Simulation summary

W2Mo2Te5Se3, sheet by Stillinger-Weber (force field) → energy of mixing from WMoTe4 and WMoSe4 as such sheets 35.35 meV/atom
WMoTe2Se2, ultrathin sheet by DFT-r2SCAN → energy of mixing from WMoTe4 and WMoSe4 as such sheets -40.19 meV/atom